First-principles data

Calculations on the initial uptake of tetrakis(dimethylamido)hafnium after the inhibitor pivalic acid (100 Pa; a layer with a one-molecule gap in each cell wherever it stays) on bare copper(111) versus amorphous SiO$_2$, OH coverage 4.1 nm⁻² (precursor pressure of 10 Pa) with transition-state theory on r2SCAN+rVV10 (no better than guessing on published processes) (remark: this method missed its lab check on sticking probabilities; first steps on ideal surfaces, not a film's selectivity; one patch of a glass that a learned potential made; the limits are for a further step that takes 1 s or no time; the slab has a lower form; this approach missed its lab check on selectivity; uptake on Cu(111) is rough; uptake on SiO2 is rough) yield a lower limit of log10 of the uptake rate on Cu(111) over that on SiO2 (150 °C) of -4.0 and a upper limit of log10 of the uptake rate on Cu(111) over that on SiO2 (150 °C) of 3.1.